Calculated properties

Mg2HgZn2S5 in R3m; PBEsol; harmonic mean of the directional hole effective masses 0.473 m₀; isotropic shear modulus μ (Hill approximation) 20.93 GPa; Hill Young's modulus EH 56.67 GPa; C11 93.44 GPa; C12 51.01 GPa